Computed values

formula	space group	theory	remark	formation energy referenced to the P6/mmm phases of YPt2Ni3 and LaPt2Ni3 [meV atom⁻¹]
La1 Ni6 Pt4 Y1	Immm, #71	r2SCAN+rVV10	doubtful: it includes the strain energy of another functional's geometry	4.102